DFT results

When orthorhombic Sc₂Ir₃Si₄ in Cmce, #64 is calculated with DFT-r2SCAN, the formation energy is -1.0 eV per atom.
We ran r2SCAN+rVV10 on monoclinic Rb₃ScU₂Se₆ in C2/m, #12 and found that its formation energy is -1.7 eV per atom.
When tetragonal Mg₄In₄Ga in I4/mmm, #139 is calculated with DFT-r2SCAN, the formation energy is -0.1 eV per atom.
When YScCu2 in P4/mmm is calculated with DFT-r2SCAN, the formation energy is -0.2 eV per atom.